Calculations on an inhibitor layer of hexamethyldisilazane (bound by SiMe3(NHSiMe3) → Si2C6H18N* + ½ H2) on W(110) (clean surface) (1.48 nm² of surface per supercell) with rev-vdW-DF2//r2SCAN+rVV10 (remark: r2SCAN+rVV10 missed its lab check on layers' densities and losses; a molecule has in effect broken; its electronic state is in doubt) yield a ΔE$_{rxn}$ per added molecule, 2 → 2.7 nm⁻² of 0.18 eV.
Calculations on an inhibitor layer of CF3COOH (bound by CF3COOH → C2O2F3* + ½ H2) on Cu(111) (clean surface) (1.48 nm² of surface per supercell) with r2SCAN+rVV10 (remark: this method missed its lab check on layers' densities and losses) yield a ΔE$_{rxn}$ per added molecule, 4 → 4.7 nm⁻² of -1.04 eV, a ΔE$_{rxn}$ per added molecule, 4.7 → 5.4 nm⁻² of -1.16 eV, a ΔE$_{rxn}$ per added molecule, 5.4 → 6.1 nm⁻² of -1.06 eV and a ΔE$_{rxn}$ per added molecule, 6.1 → 6.7 nm⁻² of 1.74 eV.
With rev-vdW-DF2//r2SCAN+rVV10, we obtain for an inhibitor layer of pyrrole (bound by pyrrole → C4H4N* + ½ H2) on Mo(110) (clean surface) (1.54 nm² of surface per supercell) (remark: r2SCAN+rVV10 missed its lab check on layers' densities and losses; the full layer is unfavourable at 200 °C and 100 Pa) a ΔE$_{rxn}$ per added molecule, 3.9 → 4.6 nm⁻² of 0.00 eV and a ΔE$_{rxn}$ per added molecule, 4.6 → 5.2 nm⁻² of 0.64 eV.
With rev-vdW-DF2//r2SCAN+rVV10, we obtain for an inhibitor layer of (dimethylamino)trimethylsilane (bound by SiMe3(NMe2) → SiC3H9* + C2H6N*) on bare a-HfO$_2$ (1.19 nm² of surface per supercell) (remark: r2SCAN+rVV10 missed its lab check on layers' densities and losses; one more molecule would fit; one patch of a glass that a learned potential made; sensitive to the site) a ΔE$_{rxn}$ per added molecule, 0 → 0.8 nm⁻² of -1.81 eV and a ΔE$_{rxn}$ per added molecule, 0.8 → 1.7 nm⁻² of -0.93 eV.
With ωB97M-V//r2SCAN+rVV10, we obtain for an inhibitor layer of p-toluidine (bound by toluidine + OH* → C7H8N* + H2O) on amorphous SiO2 with 4.1 OH per nm² (1.45 nm² cell) (remark: r2SCAN+rVV10 missed its lab check on layers' densities and losses; one patch of a glass that a learned potential made; the slab has a lower form; this layer may not form) a ΔE$_{rxn}$ per added molecule, 0 → 0.7 nm⁻² of -0.03 eV, a ΔE$_{rxn}$ per added molecule, 0.7 → 1.4 nm⁻² of -0.01 eV, a ΔE$_{rxn}$ per added molecule, 1.4 → 2.1 nm⁻² of 0.00 eV and a ΔE$_{rxn}$ per added molecule, 2.1 → 2.8 nm⁻² of 0.10 eV.
Calculations on an inhibitor layer of 1,2-ethanedithiol (bound by ethanedithiol + OH* → C2H5S2* + H2O) on amorphous Al$_2$O$_3$ with 7.2 OH/nm² (1.11 nm² of surface per supercell) with rev-vdW-DF2//r2SCAN+rVV10 (remark: r2SCAN+rVV10 missed its lab check on layers' densities and losses; one patch of a glass that a learned potential made; the full layer is unfavourable at 200 °C and 100 Pa; the slab has a lower form) yield a ΔE$_{rxn}$ per added molecule, 1.8 → 2.7 nm⁻² of 0.18 eV and a ΔE$_{rxn}$ per added molecule, 2.7 → 3.6 nm⁻² of 0.52 eV.